First-principles data

When 2H-TaS₂ is calculated with OFR2 (remark: doubtful: it includes the strain energy of another functional's geometry), the energy difference ΔE with respect to the P6̄m2 phase is 1.65 meV/atom. We ran PBEsol+D3(BJ) on BaAuSn (space group P6₃/mmc) (remark: doubtful: it includes the strain energy of another functional's geometry) and found that its energy difference ΔE with respect to the P6̄m2 phase is 54.18 meV/atom. We ran revTPSS on ordered Hf₀.₅Zr₀.₅N (space group R3̄m) (remark: doubtful: it includes the strain energy of another functional's geometry) and found that its energy difference ΔE with respect to the P6̄m2 phase is -44.66 meV/atom.